Calculated properties

crystal & space group & case & method & remark & result \\
\hline
tetragonal (P42/nmc) HfO2 with Sr on 3.12% of the cation sites and Nb on 6.25% of the cation sites & - & stress-free, one quasi-random Hf29Nb2SrO64 cell & HSE06 & not checked against measurements; the tetragonal cell is distorted, and is tetragonal only on average & ⟨ε$_∞$⟩ 4.50 \\
cubic Sc2O3 & Ia-3 & P migration by the interstitial mechanism, path: the lowest for long-range travel, charge -1 & r2SCAN & a rival form or path lies close; not checked against measurements & activation energy for migration under hydrostatic strain, volume change -1.5% 1.248 eV; activation energy for migration under hydrostatic strain, volume change +1.5% 1.170 eV; diffusion barrier with -2% equibiaxial strain applied in the (001) plane (most favourable orientation) 1.270 eV; diffusion barrier with +2% equibiaxial strain applied in the (001) plane (most favourable orientation) 1.229 eV; activation energy for migration in the most favorable orientation, uniaxially stressed along [110] to -1% strain 1.251 eV; activation energy for migration in the most favorable orientation, uniaxially stressed along [110] to +1% strain 1.188 eV \\
In dangling bond (backed by two As and two O) with added F near the interface of Al2O3 on In-terminated InAs(001) & - & 1.0 Å into the InAs from interface 1, the upper cation-terminated (001) face of InAs against Al2O3 & HISS & one site in one model; shallow levels aren't counted; a lower structure may be missing; the passivant also bonds to other atoms & charge state stable throughout the band gap of InAs 0.00 e \\
C dangling bond back-bonded to three Si atoms near the SiO$_2$/4H-SiC(1$\bar{1}$00) interface & - & 1.2 Å into the 4H-SiC from interface 2, total charge 0, reaction: C• + H2 → C-H + H & r2SCAN+rVV10 & one path at one site in one model; the same calculation in HSE06 missed its lab check & E$_{IS}$ relative to neutral DB + H$_2$(g) -0.10 eV; apparent reaction barrier measured from the isolated neutral dangling bond and gaseous H$_2$ 0.61 eV; energy of the final state with respect to the neutral dangling bond plus free H$_2$ 0.12 eV; ΔE$_{rxn}$ (separated reactants → separated products) 0.25 eV \\
gaseous Y(bipy)(C6H9O2)3 (C6H9O2 has SMILES CCC(=O)C=C(C)[O-]) & - & from the crystal with space group P21/c, 4 formula units per primitive cell, hypothetical packing copied from the Er analogue & r2SCAN on an unrelaxed geometry taken from a crystal & - & S = 1 − S = 0 energy difference 283 kJ mol⁻¹ \\
sinoite (Si$_2$N$_2$O) & - & Mn-for-Si substitution, charge 0, spin 3/2, about C1 symmetry, nucleus: Mn with 1 O at 1.77 Å and 3 N at 1.81 to 1.84 Å, part of the defect and with the most spin & HSE06 & transition-metal guests' couplings missed their lab check; the orbital term is left out, and may be large & ⁵⁵Mn principal hyperfine coupling constant of smallest magnitude -62.7 MHz; manganese-55 hyperfine tensor eigenvalue with the second-largest absolute value -96.0 MHz; largest-magnitude principal value of the ⁵⁵Mn hyperfine tensor -140 MHz; ⁵⁵Mn A$_{iso}$ (core-polarisation contribution) -233 MHz \\
adsorbate-free Pd(111) & - & surface Pd atom (bonded to 9 Pd, and to Zn of the adsorbate; level with the adsorbate-free surface's top heavy atom; one of 3 alike) beside the adsorbed product of the step ZnEt2 → ZnEt* + Et*, coverage 0.95 per nm² & PBEsol ΔSCF on r2SCAN+rVV10 geometries & its lab check passed, but had no case like this; the product may have lower forms & Pd 3d5/2 core-level binding energy relative to E$_F$ (calibrated against one experimental peak) 335.06 eV; palladium 3d5/2 core-electron binding energy shift (ΔCEBE) from the same level in the substrate -0.02 eV \\
α-Al$_2$O$_3$ & R$\bar{3}$c & complex of a F-for-O substitution and a Zn-for-Al substitution, charge +1, spin 1/2, about C1 symmetry, nucleus: Zn with 4 O at 1.88 to 2.17 Å, part of the defect, 2.4 Å from the atom with the most spin & PBEsol on HSE06 geometries & the isotropic part lacks core polarization & ⁶⁷Zn Fermi contact parameter a -15.6 MHz; ⁶⁷Zn dipolar hyperfine coupling T (A∥ = a$_{iso}$ + 2T) -7.18 MHz \\
O vacancy with added H and OH near the interface of HfO2/SiO2 on Si(001) & - & 0.1 Å into the amorphous SiO2 from interface 1, the upper (001) face of Si against SiO2 & HSE06 & one site in one model; shallow levels aren't counted; a lower structure may be missing & defect charge stable across the Si bandgap 0.00 e \\
outward migration of atomic fluorine at the aluminum-terminated (100) surface of NiAl & - & the most weakly bound atom of an adsorbed layer of 10.6 F atoms/nm² (7 per cell), with the others left on the surface, from its most stable site up to 2.15 Å deep to that on the surface & RPBE on rescaled rev-vdW-DF2 geometries & not checked against measurements; the saddle leads to a state with a displaced host atom; not the effective barrier, as the route passes a lower minimum that would trap the atom & energy of the saddle point relative to the starting site, without zero-point energy 0.06 eV \\
Ga-on-Hf substitutional defect near the amorphous HfO$_2$/amorphous In$_3$GaZn$_2$O$_8$ heterointerface & - & 0.1 Å into the amorphous In3GaZn2O8 from interface 1, at a site bonded to 6 O, Fermi level at the VBM of amorphous In3GaZn2O8, against α-Ga and hcp Hf & r2SCAN & one site in one model; not checked against measurements & ΔE$_f$, charge state +1 6.32 eV; ΔE$_f$, charge state 0 6.88 eV; ΔE$_f$, charge state -1 7.07 eV \\
an SnS-type monolayer of PbGeSSe (Ge and Se above, Pb and S below) & - & uniform polarization reversal at fixed lattice & HSE06 on r2SCAN+rVV10 geometries & not checked against measurements; not at this method's own saddle & transition barrier between opposite polarization states 83.99 meV per 4-atom cell \\
InAs & F$\bar{4}$3m & in compression along [111], other stresses relaxed & PBEsol & - & σ$_{true}$ (compression positive) at compressive strain ε = 12% 9.13 GPa; σ$_{true}$ (compression positive) at compressive strain ε = 14% 10.1 GPa; σ$_{true}$ (compression positive) at compressive strain ε = 16% 11.1 GPa; σ$_{true}$ (compression positive) at compressive strain ε = 18% 11.6 GPa \\
an adlayer of Al(CH3) on Ir(100) & - & 1.19 nm² cell & r2SCAN+rVV10//rev-vdW-DF2 & not checked against measurements & mean energy of formation per adsorbate from Al(s), CH$_4$(g) and H$_2$(g) at 0.8 per nm² -2.45 eV; mean energy of formation per adsorbate from Al(s), CH$_4$(g) and H$_2$(g) at 6.7 per nm² -2.62 eV; mean energy of formation per adsorbate from Al(s), CH$_4$(g) and H$_2$(g) at 8.4 per nm² -2.37 eV; mean energy of formation per adsorbate from Al(s), CH$_4$(g) and H$_2$(g) at 9.2 per nm² -2.20 eV; mean energy of formation per adsorbate from Al(s), CH$_4$(g) and H$_2$(g) at 10.1 per nm² -2.08 eV \\
melt-quenched amorphous InGaZnO$_4$ (quench rate 3 K/ps) & - & Zn atom (bonded to 5 O; to 4 O without the defect; 2.54 Å from the defect) at interstitial H (charge +1; as a hydroxyl; nearest metals Ga at 2.4 Å, Zn at 2.5 Å, In at 2.9 Å, Zn at 3.0 Å and Ga at 3.3 Å) & r2SCAN & not checked against measurements; a learned potential made the glass; without the cell's charged background, about 0.2 eV higher per unit of positive charge; with the core hole its sign may differ & Zn 1s binding energy shift in the initial-state approximation, relative to the Zn mean in the pristine film -0.03 eV; initial-state chemical shift of the Zn 1s XPS binding energy from the same atom's defect-free value -0.06 eV \\
the reaction SiHCl3* → SiHCl2* + Cl* on Si-terminated MnP-type RhSi(011) (axes b < a < c) precovered with 12.6 Si per nm² & - & 1.58 nm² cell & r2SCAN+rVV10//rev-vdW-DF2 & not checked against measurements; the surface itself rearranges; the search may have missed a lower arrangement of the layer & Δ$_r$E for separately adsorbed species -0.86 eV \\